[r²SCAN+U] MnIn(BO3)2 (space group P-1), at 300 K: phonon thermal conductivity (κph) = 12 W/(m·K), isotope-pure lattice thermal conductivity (LTC) = 12 W/(m·K), phonon thermal conductivity for a grain size of 100 nm = 7.4 W/(m·K), phononic thermal diffusivity = 4.4 mm²/s, volumetric specific heat at constant volume = 2.66 MJ/(m³ K), heat-capacity-weighted anharmonic linewidth-to-frequency ratio in percent = 1.2